DFT results

formula	system	functional	remark	integral reaction energy at this coverage, averaged from zero coverage [eV]	ΔEr averaged over the coverage interval starting at 2.6 nm⁻² and ending at this coverage [eV]
NbN(100) + 5.2 H/nm² (adsorbed on the bare surface)	reaction 1/2 H2(g) → H(surface), 0.78 nm² supercell	r2SCAN+rVV10	not checked against measurements; a rebuilt layer, which a real surface needn't reach	-0.06	-0.08
initially clean Si(111)-(2×2) adatom–rest-atom surface after adsorption of 3.9 F atoms per nm²	reaction 1/2 F2(g) → F(surface), 1.53 nm² supercell	r2SCAN+rVV10	this method missed its lab check on metals	-4.85	-4.66